Simulation summary

## surface reaction CH2CH_ads → CH2_ads + CH_ads over Mo(111)
RPBE//rev-vdW-DF2 results
remark: not checked against measurements
reaction energy E_rxn, non-interacting separate adsorbates: -0.10 eV

## a-SiCN:H with 21 at.% H (modeled as Si46N32C26H28), reaction Si-H + H2O → Si-OH + H2 of one molecule with one Si-H bond, avg. over 3 typical bond sites
r2SCAN+rVV10 results
remark: barely checked against measurements; the glass is a bond-switching model; this glass's gap and easiest reactions may be those of defects; probably about 0.2 eV too low, to judge by coupled cluster on molecules; many such bonds gave no path
energy of the transition state with respect to the separated reactants (free molecule and glass): 1.40 eV
activation energy relative to the molecule's lowest-energy state next to the bond: 1.83 eV

## SiBrN(CH3)2 adsorbed on Si-terminated Mo3Si(110)
RPBE//rev-vdW-DF2 results
remark: the same calculation in rev-vdW-DF2 missed its lab check
ΔE_f (references: CH4(g), NH3(g), SiH4(g), HBr(g), H2(g)): 0.78 eV

## H-terminated Ge(001)-(2×1) except at the reaction site, reaction SnH4(g) → SnH3* + H* (dissociative adsorption) at the two atoms of one dimer (bare Ge and bare Ge), A = 2.56 nm² per surface cell
HSE06-D3(BJ)//r2SCAN+rVV10 results
remark: not checked against measurements
pre-reaction adsorption energy, negative when bound: -0.69 eV
E(product) − E(separated reactants): -2.18 eV

## pristine (0001) facet of α-phase Al2O3, surface Al atom (bonded to 3 O, and to Cl of the adsorbate; 0.6 Å above the adsorbate-free surface's top heavy atom) beside reacted HCl (split into Cl (on Al) and H (on O)), coverage 0.73 × 10¹⁴ cm⁻²
HSE06 ΔSCF on r2SCAN+rVV10 geometries results
remark: its lab check passed, but had no case like this; its calibration, in a metal, may not carry over; other products may be lower
Al 2p3/2 core-level binding energy (CLBE, from the surface's pre-adsorption vacuum level, aligned to one measured peak): 78.63 eV

## OH-terminated β-Ga2O3(010) (5.8 terminal and 5.8 bridging groups per nm²) after exchange of 2.9 OH groups per nm² for fluorine, removal of one surface atom as GaF3(g), surface area of 1.37 nm² per cell
RPBE//r2SCAN+rVV10 results
remark: not checked against measurements; an upper bound
removal energy at the easiest site found, with any ligands taken from the surface: 4.27 eV

## O vacancy near the amorphous HfO2/amorphous SiO2 interface, 2.7 Å into the amorphous HfO2 from interface 1, total charge +1, reaction: H in the O vacancy → the vacancy + H on a nearby anion
r2SCAN + transition-state theory with a kT/h prefactor results
remark: one path at one site in one model; not checked against measurements
log10 of the forward rate constant (s⁻¹) from the ZPE-corrected barrier at 125 °C: -28.6
log10 of the forward rate constant (s⁻¹) from the ZPE-corrected barrier at 400 °C: -11.4
log10 k_−1 (k_−1 in s⁻¹, reverse step, ZPE-corrected) at 125 °C: 9.7
log10 k_−1 (k_−1 in s⁻¹, reverse step, ZPE-corrected) at 400 °C: 11.2

## the gas-phase dissociative ionization e⁻ + P(CF3) → P⁺ + CF3 + 2 e⁻
PBE0-D3(BJ)//ωB97X-D3(BJ) results
remark: not checked against measurements
thermodynamic threshold energy at 0 K: 13.12 eV

## aqueous cleavage of the Hf-N bond of Hf(NH2)3-NHHf(NH2)3 (a cluster model of a nitrogen-rich nitride of Hf) by H3PO4, 3 additional explicit waters, etchant concentration 1 mol/L, via initial coordination of the entering group to the metal
LC-ωPBE-D3(BJ)/SMD//B3LYP-D4 results
remark: this method missed its lab check; includes the metal's uptake of water; the metal may hold too few waters; forms with a further bridge, which can be much lower, were left out
ΔG of the reactant complex vs. separated reactants (25 °C): -474.2 kJ/mol
G(TS1) − G(separated reactants) for Hf–O formation at 25 °C: -469.4 kJ/mol
Gibbs free energy of the first intermediate (bond intact, new non-water ligand on the metal) relative to the separated reactants at 25 °C: -592.5 kJ/mol
relative free energy of the second transition structure (H transfer) at 25 °C, with the sum of the isolated reactants set to zero: -550.6 kJ/mol
free energy of intermediate 2, with the bond unbroken and a new non-aqua ligand on the metal centre, relative to the isolated reactants at 25 °C: -590.3 kJ/mol
free-energy change at 25 °C on going from the isolated reactants to the third transition state (formation of the Hf-O bond): -572.8 kJ/mol

## initially clean β-Si3N4(10-10) with 0.8 N/nm² replaced by F (3 F per N), reaction N(surface) + 3 HF(g) → 3 F(surface) + NH3(g), surface area of 1.32 nm² per cell
rev-vdW-DF2//r2SCAN+rVV10 results
remark: not checked against measurements; a rebuilt layer, which a real surface needn't reach
mean ΔE_rxn from zero up to this coverage: -8.56 eV

## otherwise H-covered Si(111), band of the wag of PH2 bonded to Si (one mode per cell) at the reacting site after the step PH3(g) → PH2* + H* (at two neighbouring top atoms (bare Si and bare Si)), 1.2 nm² cell
GGA-PBEsol results
remark: not checked against measurements; the product may have lower forms; rough, from few k-points
infrared band strength per cell, summed over the two in-plane axes: 45 km/mol

## O vacancy near the Al2O3/4H-SiC(0001) interface, 5.4 Å deep in a-Al2O3 on Si-face 4H-SiC (0001), interface 1, 3 Al neighbours
HSE results
remark: one site in one model
total spin moment in charge state 0: 0.00 μ_B
minimum Al–Al distance across the vacancy (q = 0): 2.63 angstrom